First-principles data

Calculations on Cu5Zn4In (space group P4/mmm, no. 123) with DFT-HSE06 yield a formation enthalpy of -0.09 eV/atom.

With MACE-MPA-0 (machine-learned potential), we obtain for IrPTe (space group Pmn2_1, no. 31) a formation enthalpy of -0.46 eV/atom.

Calculations on C6H4BClF3PO2 (space group C2/c, no. 15) with r2SCAN+D3(BJ) yield a formation enthalpy of -0.78 eV/atom.

With DFT-PBEsol, we obtain for Hf3Fe2Ni (space group I4/mmm) a formation enthalpy of -0.36 eV/atom.

Calculations on HfPt3Si4 (space group Pm, no. 6) with vdW-DF-cx (remark: doubtful: it includes the strain energy of another functional's geometry) yield a formation enthalpy of -0.59 eV/atom.

Calculations on Li3NbS3Se (space group R3m, no. 160) with DFT-HSE06 yield a formation enthalpy of -1.24 eV/atom.

Calculations on CaPbSn4 (space group Immm) with DFT-r2SCAN yield a formation enthalpy of -0.18 eV/atom.

Calculations on Zr4Hg (space group C2/m) with DFT (LDA) (remark: doubtful: it includes the strain energy of another functional's geometry) yield a formation enthalpy of -0.16 eV/atom.

With DFT-HSE06, we obtain for Cd6SeTe5 (space group P3m1, no. 156) a formation enthalpy of -0.60 eV/atom.

Calculations on Mg4Pt3Zn (space group P4/mmm, no. 123) with DFT-PBEsol yield a formation enthalpy of -0.65 eV/atom.

With DFT-PBEsol, we obtain for Hf3RuCo2 (space group P-3m1, no. 164) a formation enthalpy of -0.49 eV/atom.

With DFT-r2SCAN, we obtain for ordered Hg0.2Cd0.8S0.2Se0.8 (space group R3m, no. 160) a formation enthalpy of -0.65 eV/atom.

In experiments on HgTe (F-43m), the formation enthalpy is -7.6 kcal/mol (298 K). Calculations on HgTe (space group P6_3/mmc, no. 194) with WC yield a formation enthalpy of -0.03 eV/atom.

With DFT-PBEsol, we obtain for CoPt2Cu3 (space group Pmmm, no. 47) a formation enthalpy of -0.07 eV/atom.

Calculations on WMo2Se4Te2 (space group P-6m2, no. 187) with rev-vdW-DF2 yield a formation enthalpy of -0.44 eV/atom.

With r2SCAN+D4, we obtain for C2N2O3 (space group Pnma) (remark: doubtful: it includes the strain energy of another functional's geometry) a formation enthalpy of 0.49 eV/atom.

Calculations on Zr6CrSb2 (space group P-62m) with DFT-HSE06 yield a formation enthalpy of -0.40 eV/atom.

Calculations on RbSbTe2 (space group R3m, no. 160) with DFT-HSE06 yield a formation enthalpy of -0.56 eV/atom.

With DFT-HSE06, we obtain for Cs2MnF4 (space group I4/mmm) a formation enthalpy of -2.88 eV/atom.

With r2SCAN+D3(BJ), we obtain for PdSnBi (space group R-3m, no. 166) a formation enthalpy of -0.27 eV/atom.

With MACE-MPA-0 (machine-learned potential), we obtain for MgCdZnS3 (space group P63mc) a formation enthalpy of -0.94 eV/atom.

Calculations on Hf3W2C2N3 (space group R3m) with DFT-r2SCAN (remark: doubtful: it includes the strain energy of another functional's geometry) yield a formation enthalpy of -0.97 eV/atom.

Calculations on InAsSSe2 (space group P3m1) with RPA@r2SCAN yield a formation enthalpy of -0.38 eV/atom.

Calculations on HfZrPtS6 (space group P3m1, no. 156) with rev-vdW-DF2 yield a formation enthalpy of -1.30 eV/atom.

With DFT-PBEsol, we obtain for Fe5S6 (space group P-31c) a formation enthalpy of -0.50 eV/atom.

As measured, PuAl3 (phase not stated) has a formation enthalpy of -180.8 kJ/mol. With OFR2, we obtain for AuCu3-type PuAl3 a formation enthalpy of -0.43 eV/atom.

With OFR2, we obtain for HgMn2GeO6 (space group R3, no. 146) (remark: doubtful: it includes the strain energy of another functional's geometry) a formation enthalpy of -1.46 eV/atom.

Calculations on ScTa2In4 (space group I4/mmm, no. 139) with DFT-r2SCAN yield a formation enthalpy of -0.09 eV/atom.

Calculations on TiNb2AlC2 (space group P6_3/mmc, no. 194) with DFT (LDA) yield a formation enthalpy of -0.74 eV/atom.

With SevenNet-0 (machine-learned potential), we obtain for MgSc2SiN4 (space group I-42m, no. 121) a formation enthalpy of -1.38 eV/atom.

With DFT-r2SCAN, we obtain for In2AlNAs2 (space group P-3m1, no. 164) a formation enthalpy of 0.02 eV/atom.

Calculations on Ge3SSe5 (space group P31m, no. 157) with rev-vdW-DF2 yield a formation enthalpy of -0.16 eV/atom.